clean Ge(001)-2×1, reaction SiH3CH3(g) → SiH2CH3* + H* (dissociative adsorption; SiH2CH3 goes to the Ga atom and H to the Ge atom) at the two atoms of one dimer (bare Ge and bare Ga), 2.56 nm² cell by RPBE//r²SCAN+rVV10 (remark: not checked against measurements) => binding energy before reaction (negative if bound) 0.13 eV, reaction energy at the most stable site found, from separated reactants to product -0.27 eV
intact Hf–O bond near the amorphous HfO2/amorphous In2O3 interface, 2.0 Å into the amorphous HfO2 from interface 1, total charge 0, reaction: Hf-O + H2 → Hf-H + H-O by RPBE (remark: one path at one site in one model; an end point may not be fully relaxed; not checked against measurements) => energy of the initial state with respect to the neutral site plus free H2 0.96 eV, energy at the top of the minimum-energy path relative to the unreacted neutral site and isolated H2 2.58 eV